Calculated properties

tetragonal ReAuZn2 [P4/mmm, no. 123] by PET-OMat-S (machine-learned potential) => bulk modulus 152 GPa
hexagonal gallium phosphide (GaP) [P-6m2, no. 187] by GFN1-xTB (tight binding) => bulk modulus 74 GPa; vs experimental value: GaP (zincblende, F-43m): bulk modulus = 88 GPa
cubic LiGa3 [Pm-3m, no. 221] by r²SCAN => bulk modulus 57 GPa
trigonal ordered Ga0.5Al0.5P [P3m1, no. 156] by GGA-PBE => bulk modulus 79 GPa